First-principles data

compound  space group  theory  result
ordered Mg₀.₅Hg₀.₅O  R3̄m, No. 166  r2SCAN+rVV10  density 8.12 g/cm³; energy above competing phases 1 meV/atom; cohesive energy 3.80 eV/atom
Cu₃O₂  R3̄m, No. 166  r2SCAN  net moment 0.19 μB per atom